Simulation summary

monoclinic Ga2O3, Fe(Ga)–Zr(Ga) pair, charge +1, spin 5/2, on the Ga site with 6 O at a mean 2.00 Å and the Ga site with 6 O at a mean 2.00 Å, about C1 symmetry, nucleus: O with 1 Ga at 1.85 Å, 1 Fe at 2.01 Å and 1 Zr at 2.01 Å, 2.01 Å from the atom with the most spin; PBEsol on HSE06 geometries; isotropic ¹⁷O hyperfine constant A_iso -12.1 MHz; ¹⁷O anisotropic hfi parameter (A∥ − a)/2 -1.83 MHz; ¹⁷O quadrupole coupling constant -3.68 MHz; N↑ − N↓ in the atom's Voronoi cell 0.129 electrons
baddeleyite (ZrO2), W(Zr) center, charge -1, spin 3/2, about C1 symmetry, nucleus: O with 3 Zr at 2.13 to 2.28 Å and 1 W at 2.20 Å, 2.2 Å from the atom with the most spin; DFT-HSE06; isotropic ¹⁷O hyperfine constant A_iso -2.62 MHz; ¹⁷O anisotropic hfi parameter (A∥ − a)/2 1.56 MHz; ¹⁷O quadrupole coupling constant -1.07 MHz; η_Q 0.40; N↑ − N↓ in the atom's Voronoi cell 0.078 electrons; PAW-sphere s spin population of the atom 0.001 electrons
monoclinic HfO2 (P21/c), In on Hf's site next to N on O's site, charge +1, spin 1/2, on the O site with 3 Hf at a mean 2.08 Å, about C1 symmetry, nucleus: O with 1 N at 1.39 Å and 3 Hf at 2.24 to 2.29 Å, 1.39 Å from the atom with the most spin; PBEsol on HSE06 geometries; isotropic ¹⁷O hyperfine constant A_iso -6.50 MHz; ¹⁷O anisotropic hfi parameter (A∥ − a)/2 -22.1 MHz; ¹⁷O quadrupole coupling constant -10.6 MHz; N↑ − N↓ in the atom's Voronoi cell 0.127 electrons
MgO (Fm-3m), Zn on Mg's site, charge +1, spin 1/2, about D2h symmetry, nucleus: O with 6 Mg at 2.09 to 2.12 Å, 3.01 Å from the atom with the most spin, mean of 4 alike; PBEsol on HSE06 geometries (remark: not a gapped ground state in this method); isotropic ¹⁷O hyperfine constant A_iso -0.52 MHz; ¹⁷O anisotropic hfi parameter (A∥ − a)/2 -2.16 MHz; ¹⁷O quadrupole coupling constant -0.36 MHz; N↑ − N↓ in the atom's Voronoi cell 0.015 electrons
HfZrO4 (Pc), Ta on Hf's site, polar orthorhombic phase, Hf and Zr in alternate (001) planes, charge -1, spin 1, about C1 symmetry, nucleus: O with 2 Zr at 2.12 to 2.25 Å, 1 Hf at 2.16 Å and 1 Ta at 2.17 Å, 2.17 Å from the atom with the most spin; r2SCAN on HSE06 geometries (remark: in a test radical the isotropic part was over 25% off the all-electron value); isotropic ¹⁷O hyperfine constant A_iso -2.98 MHz; ¹⁷O anisotropic hfi parameter (A∥ − a)/2 1.96 MHz
cubic Y2O3, Si(Y)–H(i) pair, charge +1, spin 1/2, on the Y site with 6 O at a mean 2.28 Å, about C1 symmetry, nucleus: O with 1 Si at 1.67 Å and 3 Y at 2.36 to 2.54 Å, 1.67 Å from the atom with the most spin; DFT-HSE06 (remark: this charge is never the stable one); isotropic ¹⁷O hyperfine constant A_iso -52.9 MHz; ¹⁷O anisotropic hfi parameter (A∥ − a)/2 -10.4 MHz; ¹⁷O quadrupole coupling constant -3.07 MHz; η_Q 0.43; N↑ − N↓ in the atom's Voronoi cell 0.065 electrons; PAW-sphere s spin population of the atom 0.006 electrons
corundum (Al2O3), Hf(Al)–N(O) pair, charge +1, spin 1/2, about C1 symmetry, nucleus: O with 4 Al at 1.85 to 2.02 Å, 2.62 Å from the atom with the most spin; DD-PBE0 on HSE06 geometries; isotropic ¹⁷O hyperfine constant A_iso -16.4 MHz; ¹⁷O anisotropic hfi parameter (A∥ − a)/2 -7.47 MHz; ¹⁷O quadrupole coupling constant 2.31 MHz; N↑ − N↓ in the atom's Voronoi cell 0.042 electrons